Computed values

Compound; Space group; System; Theory; Remark; Result
amorphous-phase InGaZnO4; -; "O atom (bonded to 1 In, 1 Ga and 1 Zn; 3.83 Å from the defect) at interstitial H (charge -1; as H on metal; nearest metals Ga at 1.6 Å, Zn at 1.8 Å, Zn at 2.9 Å, Ga at 3.1 Å and Zn at 3.5 Å)"; LAK on r2SCAN geometries; "such values missed their lab check; a learned potential made the glass; usually not the lowest form at this charge; includes a lasting rearrangement of the glass"; nuclear quadrupole coupling constant C_Q of ¹⁷O 4.54 MHz
gaseous Si(OH)2(OMe)2; -; name: dihydroxydimethoxysilane; binary-encounter-Bethe (BEB) theory on Hartree-Fock orbitals with an ωB97M-V threshold; not checked against measurements; "total electron ionization cross section at 12 eV 0.107 Å²; total electron ionization cross section at 15 eV 0.771 Å²; total electron ionization cross section at 20 eV 3.15 Å²; total electron ionization cross section at 30 eV 7.71 Å²; total electron ionization cross section at 50 eV 12.2 Å²; total electron ionization cross section at 70 eV 13.6 Å²"
Hf2Rh; #227; r2SCAN structure; LAK + Boltzmann transport with a constant relaxation time; "the same calculation in r2SCAN missed its lab check on Hall coefficients for a constant mean free path; the mean Hall coefficient's sign depends on the scattering that is assumed; may not be converged"; low-field ordinary Hall constant at 295 K (positive if hole-like) 1.76 ×10⁻¹⁰ m³/C
the gas-phase dissociation SiHClI⁻ → SiHI + Cl⁻; -; -; ωB97M-V//ωB97X-D3(BJ); not checked against measurements; energy of dissociation at 0 K 2.33 eV